First-principles data

With transition-state theory on HSE06-D3(BJ)//r²SCAN+rVV10, we obtain for the reaction PCl3(g) → PCl2* + Cl* (dissociative adsorption; the two halves go to opposite ends of two neighbouring dimers) at whichever two nearby dimer atoms give the lowest path (bare Si and bare Si) on 2×1 reconstruction of the clean Si(001) surface (surface cell area 2.36 nm²) (remark: r2SCAN+rVV10 missed its lab check on barriers) a lg(r/s⁻¹) per free surface site, gas → TS, 1 Torr, 600 °C of 3.9, a lg(r/s⁻¹) per free surface site, gas → TS, 1 Torr, 800 °C of 3.4, a lg(r/s⁻¹) per free surface site, gas → TS, 1 Torr, 1000 °C of 3.1, a log10 k_ads→TS (k in s⁻¹) at 400 °C of 8.5, a log10 k_ads→TS (k in s⁻¹) at 600 °C of 9.5 and a log10 k_ads→TS (k in s⁻¹) at 800 °C of 10.1.

Calculations on the etch step (*O)3Si(OH) + H3PO4(g) → (*O)2Si(OH)(OPO(OH)2) + *OH (H3PO4 breaking the Si-O back bond) on OH-terminated SiO2(101) (α-cristobalite, single silanols, 4.9 OH nm⁻²) (1.63 nm² supercell) with transition-state theory on HSE06-D3(BJ)//r²SCAN+rVV10 with a ωB97M-V cluster correction (remark: r2SCAN+rVV10 missed its lab check on barriers) yield a common logarithm of the rate in s⁻¹ per empty site for crossing the barrier from the gas at 1 Torr and 250 °C of -1.0, a common logarithm of the rate in s⁻¹ per empty site for crossing the barrier from the gas at 1 Torr and 600 °C of -0.8, a log10 of the elementary-step rate constant in s⁻¹ from the adsorbed state at T = 25 °C of -9.7, a log10 of the elementary-step rate constant in s⁻¹ from the adsorbed state at T = 250 °C of -0.3 and a log10 of the elementary-step rate constant in s⁻¹ from the adsorbed state at T = 600 °C of 4.7.